Computed values

Q: What does rev-vdW-DF2 give for the band of the O-H stretch of hydrogen-bonded OH bonded to Si (the 2nd highest in wavenumber of 3 such; one mode per cell) at the reacting site before the step O-H* + (O)2Hf(NEtMe)2* → (O)3Hf(NEtMe)* + HNEtMe (earlier: Hf(NEtMe)4 binds at O-H and loses NEtMe as HNEtMe, then the grafted group loses NEtMe as HNEtMe to another O-H) on amorphous SiO₂ with 4.1 OH/nm² (simulation cell of 1.5 nm²) (remark: one small patch, and a learned potential made the glass)?
A: The d_avg of the bonds involved in the stretching mode is 0.985 angstrom.